Ni<sub>B</sub> in cubic BN (charge 0, spin 3/2, about Td symmetry, nucleus: N with 3 B at 1.53 Å and 1 Ni at 1.79 Å, 1.79 Å from the atom with the most spin, mean of 4 alike) was studied in DD-PBE0 on HSE06 geometries, where its ¹⁴N Fermi contact hyperfine constant equals 5.74 MHz, its nitrogen-14 anisotropic hyperfine parameter (A∥ − a)/2 equals 3.91 MHz, its ¹⁴N NQCC equals -0.58 MHz and its Voronoi spin population of the atom equals 0.219 electrons.
tetragonal HfO<sub>2</sub> (P42/nmc) doped with nitrogen on 3.12% of the anion sites, charge-balanced by oxygen vacancies on 1.56% of the O sites (Hf<sub>32</sub>O<sub>61</sub>N<sub>2</sub> cell, energetically most favorable orientation of this phase when held to the polar phase's (111) plane at -2% equibiaxial strain) was studied in DFT-r2SCAN (remark: the same calculation in r2SCAN+rVV10 missed its lab check; the tetragonal cell is distorted, and is tetragonal only on average), where its energy above the polar Pca2_1 film equals 27.3 meV per formula unit.
Fe<sub>Ga</sub>–F<sub>O</sub> in β-Ga<sub>2</sub>O<sub>3</sub> (lowest-energy configuration for each charge state) was studied in DFT-HSE06 (remark: the supercell may bias an open shell's anisotropy; not checked against measurements), where its lowest principal value of the force dipole tensor at defect charge q = +1, Fermi level at the top of the valence band (positive when it dilates the crystal) equals 2.1 eV, its median eigenvalue of P<sub>ij</sub> for q = +1 and E<sub>F</sub> = E<sub>v</sub> (positive = lattice expansion) equals 4.1 eV and its largest elastic dipole eigenvalue at charge +1, Fermi energy at the valence-band maximum (positive if the lattice expands) equals 5.2 eV.
rock salt-type GaN:Zn,W (37.5% Zn, 12.5% W, relative to all cations) (unstressed, disorder represented by a single Ga<sub>24</sub>Zn<sub>18</sub>W<sub>6</sub>N<sub>48</sub> quasirandom cell) was studied in HSE06 on r2SCAN+rVV10 geometries (remark: this method missed its lab check), where its theoretical E<sub>gap</sub> (counting any defect levels) equals 2.31 eV.
Within PBEsol on HSE06 geometries, Nb<sub>Hf</sub>–Lu<sub>Hf</sub> in monoclinic HfO<sub>2</sub> [P2<sub>1</sub>/c] (charge -1, spin 1/2, about C1 symmetry, nucleus: Lu with 7 O at 2.15 to 2.34 Å, part of the defect, 3.29 Å from the atom with the most spin) is found to have a Voronoi spin population of the atom of 0.001 electrons.
Within HSE06 ΔSCF on r2SCAN+rVV10 geometries, a C atom (bonded to 3 H and C) of intact adsorbed Pt(MeCp)Me3 on GaAs(110) (clean surface) (adsorbed at an areal density of 0.74/nm²) (remark: its lab check passed, but had no case like this; partly dissociated, with a bond stretched by over 18%) is found to have a C 1s BE (vs. E<sub>vac</sub> of the adsorbate-free surface, one-point calibration to experiment) of 289.95 eV.
An O atom (neighbours Zn at 1.96 Å (which has 4 O), In at 2.03 Å (4 O), In at 2.07 Å (5 O)) in a-InGaZnO (In:Ga:Zn = 1:1:2) (sample 8, generated by quenching, no defect introduced, smeared by 1 eV, energy axis anchored to the peak position measured for ZnO) was studied in r2SCAN with half a core hole (remark: such values missed their lab check; a learned potential made the glass), where its photon energy at which the O K-edge absorption cross section first reaches 0.25 Mb equals 530.73 eV, its center of gravity of the O K-edge absorption from 528 to 548 eV equals 538.42 eV, its location of the 1st of 3 maxima in the O K-edge absorption cross-section equals 532.7 eV, its energy of the 2nd of 3 peaks in the O K-edge XANES equals 538.0 eV and its O K-edge photoabsorption peak location (no. 3 of 3) equals 544.8 eV.
Within LAK on r2SCAN geometries, an O atom (bonded to 3 Ga; 2.28 Å from the defect) at an O vacancy (charge +2; the missing O was bonded to 2 Ga and 2 Zn; nearest metals Ga at 2.1 Å, Zn at 2.2 Å, Ga at 2.4 Å, Ga at 3.5 Å and Zn at 3.5 Å) in gallium zinc oxide (amorphous, 2 Ga per 1 Zn) (remark: such values missed their lab check; a learned potential made the glass; includes a lasting rearrangement of the glass) is found to have a C_Q(¹⁷O) of 3.89 MHz.
surface-bound H atom on Al-terminated Ni<sub>2</sub>Al<sub>3</sub>(10-11) was studied in rev-vdW-DF2 (remark: this method missed its lab check), where its E<sub>f</sub> [reference species: H<sub>2</sub>(g)] equals -0.43 eV.
a shorted capacitor of tetragonal (P4mm) PbZr0.5Ti0.5O3 (001) between Rh-ended RhAl(001) electrodes (16 cation planes thick, ending in (Zr,Ti)O2 below and PbO above, ordered alloy, CsCl-type RhAl strained to fit the film, abrupt single-domain model, at the top electrode) was studied in r2SCAN+rVV10 (remark: this method missed its lab check; the electrode is strained by up to 5.2%; a band edge is near the Fermi level in r2SCAN+rVV10, so carriers may spill into the film; includes any change in the interface's bonding), where its change in electron barrier height on polarisation reversal (pointing away from the electrode minus towards it) equals 0.51 eV and its effective screening length λ<sub>eff</sub> equals 0.030 angstrom.
gaseous Ru(allyl)Br(CO)3 (name: (allyl)bromotricarbonylruthenium) was studied in G0W0@ωB97X-D3(BJ)//ωB97X-D3(BJ) (remark: not checked against measurements), where its E<sub>B</sub> of occupied level 13 (numbered from the HOMO, degenerate levels grouped) equals 19.2 eV, its E<sub>B</sub> of occupied level 14 (numbered from the HOMO, degenerate levels grouped) equals 19.4 eV, its E<sub>B</sub> of occupied level 15 (numbered from the HOMO, degenerate levels grouped) equals 19.5 eV, its E<sub>B</sub> of occupied level 16 (numbered from the HOMO, degenerate levels grouped) equals 22.3 eV, its E<sub>B</sub> of occupied level 17 (numbered from the HOMO, degenerate levels grouped) equals 22.4 eV and its E<sub>B</sub> of occupied level 18 (numbered from the HOMO, degenerate levels grouped) equals 25.9 eV.
Within harmonic transition-state theory on r2SCAN+rVV10//rev-vdW-DF2, the dissociation of adsorbed Al(CH<sub>3</sub>)<sub>3</sub> into adsorbed Al(CH<sub>3</sub>)<sub>2</sub> and CH<sub>3</sub> on the Al/Sc-terminated Al<sub>3</sub>Sc(111) surface bearing 4.3 N(CH<sub>3</sub>)<sub>2</sub> per nm² (cell cross-section 1.16 nm^2) (remark: the same calculation in rev-vdW-DF2 missed its lab check on clean surfaces' barriers; the surface itself rearranges; the saddle has no imaginary mode on a rigid slab; the layer rearranges into a higher form than its reference, and a lower one may exist; the barrier may be too low, as DFT didn't follow the whole path) is found to have a base-10 logarithm of the forward reaction rate constant in s⁻¹ at 200 °C of -0.8, a base-10 logarithm of the forward reaction rate constant in s⁻¹ at 300 °C of 1.4 and a base-10 logarithm of the forward reaction rate constant in s⁻¹ at 400 °C of 3.0.
The etch step (*O)2(*S)SiF + H(g) → (*O)2SiHF + *S• (H• breaking the Si-S back bond, from the Si side; S in place of one of the site's O neighbours) on SiO<sub>2</sub>(101) surface in the α-cristobalite phase with a silanol number of 4.9 OH/nm² (single silanols) (supercell cross-section 1.63 nm²) was studied in r2SCAN+rVV10, where its change in outward dipole moment per cell from the initial surface to the adsorbed products equals 0.06 e Å.
An ordered monolayer of the phosphonic acid C11H25O4P (R-PO(OH)2 → RPO3H* + ½ H2, R = 11-hydroxyundecyl) on bare (110)-oriented NiAl surface was studied in rev-vdW-DF2 (remark: not checked against measurements; a small difference, which magnifies errors), where its ΔE per added molecule (3.46 → 4.33 molecules/nm², ΔE < 0 favorable) equals -3.9 eV.
Within DFT-r2SCAN, the recoil ejection of Ge from the surface of pristine Si<sub>0.5</sub>Ge<sub>0.5</sub>(100) in the p(2×2) asymmetric-dimer configuration (Ge sitting 0.05 Å below the top atom, 3-fold coordinated to substrate Si, kicked straight out along the normal, lateral cell area 1.22 nm², 0 K) is found to have a mean length of its Ge–Si bonds with the surface prior to the kick of 2.47 angstrom.
An ordered monolayer of the sulfonic acid C6H6O3S (R-SO3H → RSO3* + ½ H2, R = phenyl) on clean Rh(111) (packing density 4.02 molecules/nm², 2 per supercell) was studied in r2SCAN+rVV10 on rev-vdW-DF2 geometries (remark: not checked against measurements), where its monolayer formation energy per molecule from the uncoated substrate and the vapor (negative values favorable) equals -1.84 eV and its φ (uncoated substrate) equals 5.25 eV.
Within rev-vdW-DF2, substitutional Ga on one Si site 5.6 Å below the Si-terminated ZrSi<sub>2</sub>(021) surface (b > a > c) is found to have a perpendicular height of gallium measured from the outermost atoms of the clean surface of -5.63 angstrom, a Ga off-centering distance of 0.12 angstrom, a nearest-neighbor Ga–Si distance of 2.46 angstrom, a nearest-neighbor Ga–Zr distance of 2.73 angstrom, a Bader charge of the gallium atom of -0.60 e and a maximum atomic displacement d<sub>max</sub> in the host of 0.07 angstrom.
Within DFT-PBEsol, P<sub>S</sub>–C<sub>S</sub> in 2H-MoS<sub>2</sub> [P6<sub>3</sub>/mmc] (2H polytype, at the measured lattice, charge -1, C3v symmetry, local vibrational mode: the highest of 2, 2-fold degenerate) is found to have a harmonic vibrational frequency of 695 1/cm.
A Zn atom (bonded to 4 O; 3.50 Å from the defect) at an O vacancy holding one H (charge +1; as H on metal; the missing O was bonded to 2 In and 1 Zn; nearest metals Zn at 1.8 Å, In at 2.0 Å, In at 2.3 Å, In at 3.2 Å and Zn at 3.5 Å) in indium zinc oxide (amorphous, 1 In per 2 Zn) was studied in DFT-r2SCAN (remark: such values missed their lab check; a learned potential made the glass), where its C_Q(⁶⁷Zn) equals -23.4 MHz and its asymmetry η<sub>Q</sub> of the quadrupole coupling tensor equals 0.20.
Within r2SCAN+rVV10//rev-vdW-DF2, SiH3SiH2 adsorbed on Ru/Si-terminated CsCl-type RuSi(110) precovered with 6.2 CO per nm² (0.97 nm² cell) (remark: the same calculation in rev-vdW-DF2 missed its lab check on clean surfaces; a bond is so stretched that an adsorbate may be little more than its pieces; an adsorbed state may be short-lived) is found to have a coverage-induced change in adsorption energy from the clean surface (positive if weaker) of 1.22 eV.
Within HSE06 on r2SCAN+rVV10 geometries, polar orthorhombic (Pca21) Hf<sub>0.25</sub>Zr<sub>0.75</sub>O<sub>2</sub> with Al on 6.25% of the cation sites and compensating vacancies on 1.56% of the O sites (unstressed, one Zr<sub>23</sub>Hf<sub>7</sub>Al<sub>2</sub>O<sub>63</sub> SQS, uniform polarization inversion, polar → tetragonal → reversed polar) is found to have a theoretical E<sub>gap</sub> (at the transition state) of 5.15 eV.
the MoCl<sub>4</sub> adsorbate on the silicon-terminated (110) face of Mo<sub>3</sub>Si already covered by 8.9 additional silicon atoms per square nanometer (cell cross-section 1.35 nm^2) was studied in r2SCAN+rVV10//rev-vdW-DF2 (remark: the same calculation in rev-vdW-DF2 missed its lab check on clean surfaces; it may split as it lands), where its coverage-induced change in adsorption energy from the clean surface (positive if weaker) equals 0.71 eV.
gaseous Si(vinyl)Cl2 (name: dichloro(vinyl)silicon) was studied in G0W0@ωB97X-D3(BJ)//ωB97X-D3(BJ) (remark: not checked against measurements), where its E<sub>B</sub> of occupied level 7 (numbered from the HOMO, degenerate levels grouped) equals 13.3 eV, its E<sub>B</sub> of occupied level 8 (numbered from the HOMO, degenerate levels grouped) equals 14.1 eV, its E<sub>B</sub> of occupied level 9 (numbered from the HOMO, degenerate levels grouped) equals 15.0 eV, its E<sub>B</sub> of occupied level 10 (numbered from the HOMO, degenerate levels grouped) equals 16.1 eV, its E<sub>B</sub> of occupied level 11 (numbered from the HOMO, degenerate levels grouped) equals 17.3 eV and its E<sub>B</sub> of occupied level 12 (numbered from the HOMO, degenerate levels grouped) equals 19.9 eV.
Within DFT-r2SCAN, a Zn atom (bonded to 4 O at 1.86 to 2.03 Å) in a-InGaZnO (In:Ga:Zn = 2:1:3) (non-defective cell, melt-quench realization 3) (remark: such values missed their lab check; a learned potential made the glass) is found to have a C_Q(⁶⁷Zn) of 25.1 MHz and an asymmetry η<sub>Q</sub> of the quadrupole coupling tensor of 0.85.